[DFT-PBEsol] BaY2O4 (Cmcm): static dielectric constant ε0 = 20
[DFT-HSE06] Hf5C2Ge2Sn (R3m): formation energy from the elements = -0.1 eV atom⁻¹
[PET-OMat-S (machine-learned potential)] Rh3Co (Pm-3m) (remark: without LO-TO splitting): highest phonon wavenumber at q = 0 (without LO–TO splitting) = 210 cm-1
[DFT-PBEsol] BaNiO3 (P63mc), +0.8% uniaxial strain along [1-100] (remark: doubtful): ⟨ε∞⟩ = 6.310, directionally averaged long-wavelength refractive index = 2.512
[PET-OMAD-S (machine-learned potential)] La2AlPtGe2 (Pc): cell volume per atom = 23 Å³ per atom
[DFT-r2SCAN] Na2HgGeSSe3 (Cm): mass per unit volume = 4.741 g/cm3, mean NN distance = 2.479 angstrom, unit cell dimension a = 7.808 angstrom, b-axis lattice constant = 8.166 angstrom, cell parameter along the c axis = 6.871 angstrom, conventional unit cell angle β = 109.8 deg
[DFT-r2SCAN] BaRhZn2 (R-3m) (remark: without LO-TO splitting): highest phonon wavenumber at q = 0 (without LO–TO splitting) = 195 cm-1
[SOGGA] Ag2GeSiS4 (Fmm2): calculated Eg = 1.1 eV